DFT results

cyclo[CH2CH2CH2CH2CHCH] adsorbed on Ru/Si-terminated CsCl-type RuSi(110)
functional: rev-vdW-DF2
nearest surface Ru distance from adsorbate C: 2.34 Å
longest C-C bond length in the adsorbate: 1.53 Å